Simulation summary

## (10-10)-oriented wurtzite AlN surface [P6₃mc, #186], slab thickness = 16.2 Å
DFT-LDA results
ionization potential (IP): 5.87 eV
observed: AlN (P63mc): ionisation energy = 9.5 eV (air-exposed epitaxial film, unchanged after sputter and anneal, synchrotron ARUPS)

## SnPtS4 [P2/m]
DFT-LDA results
remark: without LO-TO splitting
highest Γ-point phonon frequency: 337 cm⁻¹

## ordered In₀.₅Ga₀.₅O, In-site Cd in a sheet, x_Cd = 11.1%
DFT (PBEsol) results
remark: doubtful
total magnetic moment per cell: 0.500 μB
largest local spin magnetic moment μ_spin: 0.092 μB

## (001)-oriented ordered TiGe₀.₅Si₁.₅ surface [P2/c, #13], slab thickness = 8.6 Å
PET-OMAD-S (machine-learned potential) results
E_surf: 1.91 J/m^2

## (11-20)-oriented TiSiC₂ surface [P3m1, #156], slab thickness = 4.9 Å
DFT (PBE) results
E_surf: 2.01 J/m^2

## (010)-oriented BaScGeSi surface [Amm2, #38], slab thickness = 6.4 Å
DFT (PBE) results
average DOS within approximately ±0.2 eV of the Fermi level: 1.126 states/eV per atom

## ordered Sr₀.₅Ca₀.₅ [Pm-3m, #221]
DFT (PBE) results
compression modulus: 17 GPa

## CrOCl [Pmmn, #59], two-dimensional structure, N = 2 layers
rev-vdW-DF2 results
largest local spin magnetic moment μ_spin: 2.832 μB